[SevenNet-0 (machine-learned potential)] RuAl2 (P-3m1): frequency of the lowest Γ-point optical mode (negative values denote imaginary frequencies) = 126.8 1/cm
[GGA-PBEsol] Nb2CO (R-3m), +2% uniaxial strain along [1-100], other dimensions held: mean nearest-neighbor separation = 2.197 angstrom, shortest bond length from Nb to its first coordination sphere = 2.143 angstrom, longest Nb–X distance (X = first-shell neighbor) = 2.392 angstrom
[GGA-PBE] ordered Zn0.5Hg0.5Se0.5Te0.5 (Pmm2), +0.5% biaxial strain in the (100) plane: strain energy = 0.330 meV per atom, direction-averaged in-plane stress σip (positive for tension) = 0.394 GPa
[GGA-PBEsol] MnFe3B4 (Pm), +2% biaxial strain in the (001) plane: V/N = 8.0 Å^3/atom
[GGA-PBEsol] LaAl2B (P6222), +2% uniaxial strain along [11-20], other dimensions held: density of states within about 0.4 eV of the Fermi energy = 0.489 states/eV per atom
[SCAN] WC (P6_3mc), on the lattice of WN (remark: doubtful): density of states within about 0.2 eV of the Fermi energy = 0.201 states/eV per atom, average band velocity magnitude at EF = 4.065 10⁵ m/s
[GGA-PBE] MoS2, two-dimensional crystal: conduction band minimum below the vacuum level = 4.25 eV
[DFT-LDA] ordered W0.5Mo0.5S2, two-dimensional crystal: conduction band minimum below the vacuum level = 4.21 eV
[GGA-PBE] CoPdSi2 (P2_1), +3% uniaxial strain along [010], other dimensions held: density of states within about 0.2 eV of the Fermi energy = 0.440 states/eV per atom
[SevenNet-0 (machine-learned potential)] NbCo2Pt (P4/mmm) (remark: without LO-TO splitting): ω_max(Γ) = 210 1/cm
[r2SCAN+D3(BJ)] ordered In0.5Ga0.5S (P4/mmm): V/N = 19.9 Å^3/atom
[GGA-PBE] TaNbC2 (P-3m1): V/N = 11.9 Å^3/atom
[GGA-PBE] Zr3SnO8 (I-42m): V/N = 11.6 Å^3/atom
[MACE-MPA-0 (machine-learned potential)] LuMnHg2 (P4/mmm), +2% biaxial strain in the (100) plane: V/N = 21.6 Å^3/atom
[GGA-PBE] Pr2Ni8As (Amm2): unit cell dimension a = 3.974 angstrom, unit-cell edge length b = 16.69 angstrom, lattice parameter c = 4.960 angstrom
[GGA-PBEsol] CoNb3S6 (P6_322), -3% biaxial strain in the (0001) plane: unit cell dimension a = 5.512 angstrom, lattice parameter c = 11.63 angstrom, theoretical density = 5.751 g/cc, mean nearest-neighbor separation = 2.305 angstrom, shortest bond length from S to its first coordination sphere = 2.253 angstrom, longest S–X distance (X = first-shell neighbor) = 2.471 angstrom; vs expt.: unstrained CoNb3S6 (P6322): density 5.14 g/cm³ (X-ray); unstrained CoNb3S6 (ordered 2s-NbS2 superstructure, P6322): a = 5.768, c = 11.886 Å (X-ray powder diffraction)
[WC] rhombohedral perovskite KNbO3, +0.8% biaxial strain in the (0001) plane: hole effective mass (harmonic mean over directions) = 1.730 m_0
[GGA-PBE] Al3PAsSb (P3m1) (remark: without LO-TO splitting): ω_max(Γ) = 416 1/cm
[GGA-PBEsol] ordered MnSe0.5Te0.5 (P4/mmm) (remark: not the ground state): density of states within about 0.2 eV of the Fermi energy = 0.570 states/eV per atom, average band velocity magnitude at EF = 4.697 10⁵ m/s, near-EF spin polarization = -15.95 %, largest on-site spin moment = 4.108 μ_B
[HSE06@PBE] Sr2HfSnO6 (I4/m), -1% uniaxial strain along [110]: computed energy band gap = 6.39 eV
[GGA-PBEsol] Co4PtNi2Al (R-3m): E_f = -0.03 eV atom⁻¹
[PET-MAD-S 1.6 (machine-learned potential)] SnTi3Se8 (P-4): c44 = 12.94 GPa
[r²SCAN] PbCdS2 (I4/mcm), at 6 GPa: computed energy band gap = 0.19 eV
[GGA-PBEsol] cubic HfO2 (Fm-3m): E_f = -3.64 eV atom⁻¹; vs expt.: HfO2 (monoclinic, P21/c): formation enthalpy -1140 kJ/mol (298 K)